According to DFT (r2SCAN), monoclinic Hf$_{6}$Mo$_{2}$Re$_{6}$W$_{3}$Zn (C2, No. 5) has an E$_{form}$ of -0.31 eV per atom.
According to DFT (r2SCAN), monoclinic AgGe$_{10}$O$_{16}$ (C2, No. 5) has an E$_{form}$ of -1.53 eV per atom.
According to HSE06+D3, orthorhombic ClF$_{2}$Sc (Cmcm, No. 63) has an E$_{form}$ of -3.54 eV per atom.
According to DFT (r2SCAN), orthorhombic BiNaO$_{5}$Si (Pnma, No. 62) has an E$_{form}$ of -1.87 eV per atom.
According to DFT (r2SCAN), orthorhombic B$_{3}$Sc$_{2}$W (Cmcm, No. 63) has an E$_{form}$ of -0.53 eV per atom.
According to DFT (r2SCAN), ZrRuAs (P-62m) has an E$_{form}$ of -0.94 eV per atom.
At the r2SCAN+rVV10 level, rhombohedral PtSe$_{4}$Sr$_{5}$ (R-3m, No. 166) shows an E$_{form}$ of -2.03 eV per atom.
At the DFT (r2SCAN) level, orthorhombic B$_{16}$Hg$_{2}$V$_{9}$ (Immm, No. 71) shows an E$_{form}$ of -0.66 eV per atom.
At the DFT (r2SCAN) level, Li18Be8O17 (C2) shows an E$_{form}$ of -2.33 eV per atom.
At the DFT (r2SCAN) level, Na12Mg2In8Ge2Se5S19 (Pm) shows an E$_{form}$ of -1.06 eV per atom.
At the DFT (r2SCAN) level, Hf6BiN2 (P-31m) shows an E$_{form}$ of -0.77 eV per atom.
According to hybrid DFT (HSE06), beta-Mn-type Al$_{2}$CMo$_{3}$ has an E$_{form}$ of -0.18 eV per atom.
According to DFT (r2SCAN), chalcopyrite InGaP2 (I-42d) has an E$_{form}$ of -0.44 eV per atom.
At the DFT (r2SCAN) level, monoclinic Al$_{4}$GaO$_{16}$Sc$_{5}$Zn (P2$_{1}$/m, No. 11) shows an E$_{form}$ of -3.31 eV per atom.
According to r2SCANh, trigonal Ag$_{13}$Ga$_{7}$IIn$_{7}$O$_{28}$ (P3, No. 143) has an E$_{form}$ of -1.28 eV per atom.
According to r2SCAN+rVV10, triclinic AsF$_{10}$KNaSb (P1, No. 1) has an E$_{form}$ of -2.66 eV per atom.